Simulation summary

Task: estimate the hybrid DFT (HSE06) result for interstitially incorporated H close to where the SiO2 film meets the Si(001) substrate in model 2 (d = 0.1 Å into Si from interface 2, 2-fold Si coordination for q = +1, 1-fold for q = -1) (remark: one site in one model; one charge is only metastable; this method missed its lab check).
Answer: optical (vertical) transition level ε_opt(-1→0) above the valence band edge of Si 0.69 eV, reorganisation energy released in charge state 0 after vertical charge transition from -1 0.48 eV and mass-weighted displacement ΔQ between charge states 0 and -1 3.7 amu^½ Å